DFT results

r²SCAN run on YPtSn (P-62m) finished: volume = 22 Å³/atom